Calculated properties

With GGA-PBEsol, we obtain for trigonal SiGe (P3m1) (+1.6% (0001) biaxial strain) a lowest optical phonon at the zone centre (negative if imaginary) of 53.36 cm⁻¹.
Calculations on orthorhombic TlGaPAs (Pmm2) with GGA-PBE yield a lowest optical phonon at the zone centre (negative if imaginary) of 46.96 cm⁻¹.
Calculations on LiCrF4 (I41/amd) with MACE-MPA-0 (machine-learned potential) yield a lowest optical phonon at the zone centre (negative if imaginary) of -203.5 cm⁻¹.
Calculations on Sr2Br3I (P-6m2) (+2.25% biaxial strain in the (10-10) plane, other dimensions held) with LDA yield a lowest optical phonon at the zone centre (negative if imaginary) of 16.96 cm⁻¹, a mean electronic relative permittivity of 2.796 and a long-wavelength refractive index (mean over directions) of 1.672.